MACE-MPA-0 (machine-learned potential) gives HfZr2TiO8 (space group Pm) (-1.5% biaxial strain in the (010) plane) an atomic volume of 11.5 Å³ per atom.
DFT-PBEsol gives tetragonal ZrCuAl2 (space group #129) an atomic volume of 16.3 Å³ per atom.
revPBE gives tetragonal La2IrCuSb4 (space group #115) an atomic volume of 26.4 Å³ per atom.
DFT-PBEsol gives monoclinic ordered Mg0.25Zn0.75O (space group #8) (+2.4% biaxial strain in the (100) plane) an atomic volume of 12.0 Å³ per atom.
DFT-PBEsol predicts that orthorhombic CuIn (space group #74) has an atomic volume of 17.2 Å³ per atom.
DFT-r2SCAN predicts that cubic Cu2TiO4 (space group #227) (at 10 GPa) has an atomic volume of 10.0 Å³ per atom.
PBE+D3(BJ) gives trigonal Nb2Mo2SSe7 (space group #156) (-0.5% biaxial strain in the (0001) plane) an atomic volume of 19.9 Å³ per atom.
MACE-MPA-0+D3(BJ) (machine-learned potential) gives LaP5 (space group P21/m) (remark: doubtful: it relaxed to a cell whose proportions differ from the given one's by over 8%) an atomic volume of 19.1 Å³ per atom.